First-principles data

PBEsol on HSE06 geometries gives a pair made of Ag on a lattice site and H in an interstitial position (Ag_{Si}–Hᵢ) in diamond cubic elemental silicon in Fd3̄m (charge 0, spin 1, about C3v symmetry, nucleus: Si with 4 Si at 2.34 to 2.36 Å, 5.81 Å from the atom with the most spin, mean of 3 alike) (remark: not fully relaxed; the isotropic part lacks core polarization) a Si-29 contact hyperfine constant of -3.99 MHz and a b(²⁹Si) (A∥ = a + 2b) of -0.63 MHz.
HSE06 gives a pair made of a substitutional Hf impurity at the Si site and a substitutional S impurity at the O site (HfSi–SO) in alpha-quartz silicon(IV) oxide (charge +1, spin 1/2, about C1 symmetry, nucleus: Si with 3 O at 1.60 Å and 1 S at 2.13 Å, 2.13 Å from the atom with the most spin) (remark: the isotropic part lacks core polarization) a Si-29 contact hyperfine constant of 26.5 MHz and a b(²⁹Si) (A∥ = a + 2b) of 0.54 MHz.
PBEsol on HSE06 geometries predicts that a substitutional Re impurity at the Si site (ReSi) in 4H-carborundum (4H polytype, charge 0, spin 1/2, on the hexagonal site of Si, about Cs symmetry, nucleus: Si with 4 C at 1.88 to 1.90 Å, 3.12 Å from the atom with the most spin, mean of 2 alike) (remark: a mean over unlike nuclei or directions; the isotropic part lacks core polarization) has a Si-29 contact hyperfine constant of -11.2 MHz and a b(²⁹Si) (A∥ = a + 2b) of -1.42 MHz.
r2SCAN on HSE06 geometries predicts that a pair made of a substitutional C impurity at the Si site and a substitutional Ge impurity at the Si site (CSi–GeSi) in beta-trisilicon tetranitride (charge +1, spin 1/2, about C1 symmetry, nucleus: Si with 4 N at 1.73 Å, 1.73 Å from the atom with the most spin) (remark: the isotropic part lacks core polarization) has a Si-29 contact hyperfine constant of 32.0 MHz and a b(²⁹Si) (A∥ = a + 2b) of 0.46 MHz.